With HSE06, we obtain for a neutral Ca-on-Sn antisite in Ca3Sn in P63/mmc (24-atom cell) an average DOS within approximately ±0.4 eV of the Fermi level of 0.520 states/eV per atom.

Calculations on a neutral Mn vacancy in Nb5Mn in P4/mmm (24-atom cell) with HSE06 yield an average DOS within approximately ±0.4 eV of the Fermi level of 0.879 states/eV per atom.

Calculations on rhombohedral Pd$_{2}$Ni$_{2}$Zn$_{3}$ (10-11) in No. 166 (film 7.0 angstroms in thickness) with r2SCAN yield a vacuum work function of 4.3 eV.

With SOGGA, we obtain for orthorhombic FePd$_{5}$ in No. 65 a net spin moment of 0.8 μB/atom.

With r²SCAN+D3(BJ), we obtain for a neutral vacant Al site (site 3 of 4) in trigonal In$_{2}$Al$_{4}$P$_{5}$As in No. 156 (calculated in a cell of 48 atoms) (remark: doubtful: the moment doesn't fit the electron count, so bands are partly filled on this k-mesh) a total magnetization of the cell of 1.444 Bohr magnetons and a largest on-site spin moment of 0.288 Bohr magnetons.

With vdW-DF3-opt1, we obtain for trigonal Zr$_{3}$O in No. 163 a calculated VBM–CBM gap of 0.0 eV.

Calculations on tetragonal NbCoC$_{2}$ in No. 123 with PBEsol yield a transverse acoustic velocity v$_{T}$ in polycrystalline form of 4.218 km/s and a Θ$_{D}$ (elastic) of 657.2 K.

With HSE06, we obtain for Ti substituting for Co in CoPt3 in Pm-3m (1 in 8) an average DOS within approximately ±0.4 eV of the Fermi level of 0.553 states/eV per atom, a spin polarization near the Fermi level of 0.04 %, a total magnetization of the cell of 23.33 Bohr magnetons and a largest on-site spin moment of 2.531 Bohr magnetons.

Calculations on rhombohedral Sc$_{2}$BiS (11-20) in No. 166 (film 3.8 angstroms in thickness) with HSE06 yield a vacuum work function of 3.6 eV.

Calculations on a neutral vacant Hg site in tetragonal Sn$_{2}$HgS$_{3}$ in No. 139 (calculated in a cell of 30 atoms) with PBEsol yield an average DOS within approximately ±0.4 eV of the Fermi level of 0.261 states/eV per atom.

With PBEsol, we obtain for a substitutional N impurity at the C site (next to 2 Ge and 2 Sn) in monoclinic SnGe$_{5}$C$_{2}$ in No. 8 (on 1 of 8 sublattice sites) (remark: doubtful: it relaxed to a cell whose proportions differ from the given one's by over 8%) a ΔE$_{sub}$ of -0.6 eV.

With r2SCAN, we obtain for a neutral vacant Mg site (site 1 of 2) in rhombohedral Mg$_{2}$ZrSnO$_{6}$ in No. 146 (40-site supercell, all Δμ = 0 relative to the elemental phases) a defect formation enthalpy ΔH$_{f}$ of 9.6 eV.

With PBEsol+DMFT, we obtain for orthorhombic ScNbAs in No. 69 a largest persistent d-electron local moment in the paramagnet of 0.076 Bohr magnetons, a largest instantaneous d-electron local moment of 1.704 Bohr magnetons and a quasiparticle mass enhancement of 1.053.

With r2SCAN, we obtain for the (110) surface of Ta2MnFe in P4/mmm (8.6 Å film) an average DOS within approximately ±0.2 eV of the Fermi level of 0.750 states/eV per atom, a spin polarization near the Fermi level of 10.66 % and a largest on-site spin moment of 3.047 Bohr magnetons.

With AM05, we obtain for a substitutional Mg impurity at the Ag site in tetragonal AgCu$_{5}$Zn$_{4}$ in No. 123 (on 1 of 4 sublattice sites) an average DOS within approximately ±0.4 eV of the Fermi level of 0.245 states/eV per atom.

With HSE12, we obtain for a substitutional Sn impurity at the Si site in orthorhombic MgScAu$_{2}$Si$_{2}$ in No. 38 (on 1 of 8 sublattice sites) an average DOS within approximately ±0.4 eV of the Fermi level of 0.233 states/eV per atom.

Calculations on the neutral C interstitial in tetragonal La$_{3}$ScSn$_{12}$ in No. 123 (calculated in a cell of 32 atoms) with r²SCAN+SOC yield an average DOS within approximately ±0.4 eV of the Fermi level of 0.511 states/eV per atom.

With PBEsol, we obtain for tetragonal LaPt$_{2}$SnP (110) in No. 129 (film 8.9 angstroms in thickness) a surface energy γ of 1.1 J m⁻².

Calculations on a (110) slab of CaCuBi (roughly 9 Å in thickness, outermost Ca sites occupied by Mg) with HSEsol yield a calculated minimum direct energy gap of 0.272 eV.

With OFR2, we obtain for a neutral vacant Ir site in tetragonal MgIr$_{4}$NiGa$_{2}$ in No. 123 (32-site supercell, all Δμ = 0 relative to the elemental phases) (remark: doubtful: it includes the strain energy of another functional's geometry) a defect formation enthalpy ΔH$_{f}$ of 0.9 eV.

Calculations on neutral antisite Ag on the Au sublattice (site 4 of 5) in tetragonal PdAu$_{12}$Ag$_{3}$ in No. 123 (32-site supercell, all Δμ = 0 relative to the elemental phases) with PBEsol yield a defect formation enthalpy ΔH$_{f}$ of -0.1 eV.

Calculations on an atomically thin sheet of orthorhombic GeO in No. 44 (N = 2 layers) with r²SCAN+rVV10 yield an electron effective mass of 2.92 m0.

With HSE06, we obtain for S substituting for P (site 2 of 2) in Ga3Al2P3Sb2 in Cm (1 in 9) a ΔE$_{sub}$ of 0.6 eV.

Calculations on the (11-20) surface of CdHg3S2Te2 in R3m (6.6 Å film) with HSE06 yield a VBM depth below vacuum of 5.8 eV.

With r2SCAN, we obtain for a substitutional Sc impurity at the La site in orthorhombic La$_{2}$RhPt$_{3}$Si$_{4}$ in No. 21 (on 1 of 6 sublattice sites) an average DOS within approximately ±0.4 eV of the Fermi level of 0.480 states/eV per atom.

Calculations on triclinic ScCu$_{5}$Ga$_{6}$Si in No. 1 (large pair separation) with HSE06 yield an average DOS within approximately ±0.4 eV of the Fermi level of 0.213 states/eV per atom.

Calculations on Mg2AlGaS5 in C2/m with MACE-MPA-0+D3(BJ) (machine-learned potential) yield a ΔH$_{f}$ of -1.3 eV/atom.

Calculations on a substitutional Mn impurity at the Si site in orthorhombic HfPtSi in No. 62 (on 1 of 8 sublattice sites) with HSE06 (remark: doubtful: it includes the strain energy of another functional's geometry) yield a ΔE$_{sub}$ of 2.5 eV.

With vdW-DF2, we obtain for hexagonal TaTi$_{5}$ in No. 191 a calculated VBM–CBM gap of 0.0 eV.

Calculations on a neutral vacant As site (site 2 of 6) in rhombohedral In$_{6}$AlAs$_{6}$Sb in No. 160 (42-site supercell, all Δμ = 0 relative to the elemental phases) with PBEsol (remark: doubtful: it relaxed to a cell whose proportions differ from the given one's by over 8%) yield a defect formation enthalpy ΔH$_{f}$ of 2.2 eV.

With r2SCAN, we obtain for tetragonal Ni$_{5}$Ga$_{2}$Sb (100) in No. 139 (film 5.6 angstroms in thickness) an average DOS within approximately ±0.2 eV of the Fermi level of 0.694 states/eV per atom.

Calculations on a neutral F interstitial in LuF3 in Pm-3m (32-atom cell, Lu-rich) with PBEsol yield a defect formation enthalpy ΔH$_{f}$ of 5.9 eV.